Computed values

formula & space group & system & method & remark & result \\
\hline
ordered In₀.₅Ga₀.₅BN₂ & I4̄ & - & DFT-PBEsol & without LO-TO splitting & highest zone-center phonon frequency 852 cm⁻¹ \\
α-MgH₂ & P4₂/mnm & +4.5% shear deformation between [001] and [100] & PET-MAD-S 1.6 (machine-learned potential) & - & energy relative to the unstrained cell 2.549 meV/atom; shear stress 1.795 GPa \\